DFT results

Q: What does r2SCAN+D3(BJ) give for monoclinic C2H6Hg (space group P2_1/c) (under 1.5 GPa)?
A: The lattice constant a is 3.701 Å, the lattice constant c is 6.806 Å, the density is 4.515 g/cm³, the mean distance to the nearest neighbour is 1.201 Å, the shortest distance from Hg to its first shell of neighbours is 2.099 Å and the longest distance from Hg to its first shell of neighbours is 2.099 Å.

Q: What does rev-vdW-DF2 give for monoclinic copper titanium telluride Cu2TiTe3 (space group P2_1/m)?
A: The lattice constant a is 7.533 Å, the lattice constant b is 3.828 Å, the lattice constant c is 10.34 Å, the density is 6.431 g/cm³, the mean distance to the nearest neighbour is 2.610 Å and the β of the conventional cell is 105.0 °.

Q: What does r2SCAN give for orthorhombic hafnium aluminum germanide HfAlGe (space group Cmcm)?
A: The lattice constant a is 3.842 Å, the lattice constant b is 14.44 Å, the lattice constant c is 3.821 Å, the density is 8.710 g/cm³ and the mean distance to the nearest neighbour is 2.720 Å.

Q: What does HSE06 give for rhombohedral BaSrSbI (space group R3m)?
A: The lattice constant a is 4.968 Å, the lattice constant c is 24.35 Å, the density is 4.533 g/cm³ and the mean distance to the nearest neighbour is 3.408 Å.

Q: What does PBEsol give for tetragonal lanthanum nickel zinc antimonide La2Ni3ZnSb4 (space group P-4m2) (-0.5% uniaxial strain parallel to [110])?
A: The lattice constant a is 4.500 Å, the lattice constant c is 10.04 Å, the density is 8.218 g/cm³, the mean distance to the nearest neighbour is 2.696 Å, the shortest distance from Sb to its first shell of neighbours is 2.480 Å and the longest distance from Sb to its first shell of neighbours is 2.629 Å.

In the lab, Ca (fc cubic, Fm-3m) shows a density of 1.55 g/cm³ (293 K).
Task: estimate the PBEsol result for tetragonal Ca (space group I4/mmm).
Answer: lattice constant a 4.426 Å, lattice constant c 4.125 Å, density 1.647 g/cm³ and mean distance to the nearest neighbour 3.748 Å

Experiment gives unstrained Zn3N2 (cubic, Ia-3) a density of 6.222 g/cm³.
Task: estimate the r2SCAN result for Zn3N2 (space group Fmmm) (-2.4% uniaxial strain along [001]).
Answer: lattice constant a 4.393 Å, lattice constant b 4.404 Å, lattice constant c 11.92 Å, density 6.454 g/cm³, mean distance to the nearest neighbour 1.923 Å and shortest distance from Zn to its first shell of neighbours 1.816 Å

Experiment gives CO2 (dry ice, Pa-3) at ambient pressure a density of 1.563 g/cm³.
Q: What does HSE06+D3 give for orthorhombic CO2 (space group Pbcn) (under 4.5 GPa)?
A: The lattice constant a is 4.447 Å, the lattice constant b is 5.841 Å, the lattice constant c is 5.432 Å, the density is 2.072 g/cm³, the mean distance to the nearest neighbour is 1.160 Å and the shortest distance from C to its first shell of neighbours is 1.160 Å.

Q: What does r2SCAN give for rhombohedral cesium silver phosphide Cs3Ag3P2 (space group R-3m)?
A: The lattice constant a is 6.406 Å, the lattice constant c is 21.55 Å, the density is 5.101 g/cm³ and the mean distance to the nearest neighbour is 2.927 Å.

Q: What does r2SCAN give for hexagonal hafnium vanadium antimonide Hf6VSb2 (space group P-62m) (under 3 GPa)?
A: The lattice constant a is 7.619 Å, the lattice constant c is 3.674 Å, the density is 12.28 g/cm³, the mean distance to the nearest neighbour is 2.806 Å, the shortest distance from Hf to its first shell of neighbours is 2.608 Å and the longest distance from Hf to its first shell of neighbours is 3.674 Å.

Q: What does r2SCAN give for monoclinic intermetallic Cu3Al5 (space group C2/m) (under 16 GPa)?
A: The lattice constant a is 10.97 Å, the lattice constant b is 2.666 Å, the lattice constant c is 8.490 Å, the density is 5.411 g/cm³, the mean distance to the nearest neighbour is 2.494 Å and the shortest distance from Cu to its first shell of neighbours is 2.492 Å.

Q: What does HSE06 give for Cs3K2AuAs2 (space group R-3m)?
A: The lattice constant a is 6.070 Å, the lattice constant c is 27.90 Å, the density is 4.609 g/cm³ and the mean distance to the nearest neighbour is 3.182 Å.

Task: estimate the r2SCAN result for cubic Cd3SbBr3 (space group Pm-3m) (-3.6% isotropic strain within the (111) plane).
Answer: lattice constant a 5.783 Å, density 6.022 g/cm³, mean distance to the nearest neighbour 2.892 Å, shortest distance from Cd to its first shell of neighbours 2.892 Å, longest distance from Cd to its first shell of neighbours 2.892 Å and strain normal to the (111) plane 3.906 %

Task: estimate the r2SCAN result for orthorhombic yttrium nickel boride YNi2B2 (space group Fddd) (+2% uniaxial strain parallel to [001]).
Answer: lattice constant a 5.744 Å, lattice constant b 9.017 Å, lattice constant c 9.478 Å, density 6.168 g/cm³, mean distance to the nearest neighbour 2.121 Å and shortest distance from Y to its first shell of neighbours 2.841 Å

Task: estimate the r2SCAN result for Hf3TiCr2Si4 (space group Amm2) (+1% uniaxial strain along [100]).
Answer: lattice constant a 3.791 Å, lattice constant b 9.137 Å, lattice constant c 8.963 Å, density 8.554 g/cm³, mean distance to the nearest neighbour 2.482 Å and shortest distance from Ti to its first shell of neighbours 2.531 Å

Task: estimate the HSE06 result for rhombohedral scandium bismuth sulfide ScBiS3 (space group R3c) (-2% isotropic strain within the (0001) plane).
Answer: lattice constant a 6.690 Å, lattice constant c 18.18 Å, density 4.949 g/cm³, mean distance to the nearest neighbour 2.583 Å, shortest distance from Bi to its first shell of neighbours 2.757 Å and longest distance from Bi to its first shell of neighbours 2.820 Å

Task: estimate the r2SCAN result for rhombohedral ordered Ge0.5Si3Sn0.5C3 (space group R3m).
Answer: lattice constant a 3.219 Å, lattice constant c 57.44 Å, density 4.174 g/cm³ and mean distance to the nearest neighbour 1.925 Å

In experiments on unstrained Fe0.9Ge0.1 (α solid solution, Im-3m), the density is 7.97 g/cm³ (heat treated at 1000 C).
Q: What does PBEsol give for Fe9Ge (space group C2/m) (+1.6% uniaxial strain along [001])?
A: The lattice constant a is 11.93 Å, the lattice constant b is 3.966 Å, the lattice constant c is 4.957 Å, the density is 8.472 g/cm³, the mean distance to the nearest neighbour is 2.415 Å and the shortest distance from Fe to its first shell of neighbours is 2.403 Å.

Task: estimate the r2SCAN result for hexagonal Nb4GaC2P (space group P-6m2) (under 4.5 GPa).
Answer: lattice constant a 3.214 Å, lattice constant c 12.32 Å, density 7.475 g/cm³, mean distance to the nearest neighbour 2.307 Å, shortest distance from C to its first shell of neighbours 2.173 Å and longest distance from C to its first shell of neighbours 2.221 Å

Q: What does PBEsol give for monoclinic Zn6SSe2Te3 (space group Pm)?
A: The lattice constant a is 7.107 Å, the lattice constant b is 4.115 Å, the lattice constant c is 10.04 Å, the density is 5.458 g/cm³, the mean distance to the nearest neighbour is 2.450 Å and the β of the conventional cell is 90.27 °.

Task: estimate the PBEsol result for La4RhCu3 (space group Pmm2).
Answer: lattice constant a 3.949 Å, lattice constant b 4.471 Å, lattice constant c 10.68 Å, density 7.479 g/cm³ and mean distance to the nearest neighbour 2.822 Å

Task: estimate the HSE06 result for rhombohedral SrCaNI (space group R-3m).
Answer: lattice constant a 3.899 Å, lattice constant c 45.29 Å, density 4.488 g/cm³, mean distance to the nearest neighbour 2.769 Å and shortest distance from Ca to another atom 2.542 Å

Q: What does r2SCAN give for tetragonal ordered SrZr0.75Hf0.25O3 (space group P4/mmm) (under 2 GPa)?
A: The lattice constant a is 4.123 Å, the lattice constant c is 16.50 Å, the density is 5.889 g/cm³, the mean distance to the nearest neighbour is 2.228 Å and the mean distance from the Hf site to its 6 nearest neighbours is 2.054 Å.

Task: estimate the PBEsol result for cubic intermetallic FeZn6 (space group Fm-3m).
Answer: lattice constant a 7.327 Å, density 7.566 g/cm³, mean distance to the nearest neighbour 2.591 Å, shortest distance from Zn to its first shell of neighbours 2.591 Å and longest distance from Zn to its first shell of neighbours 2.591 Å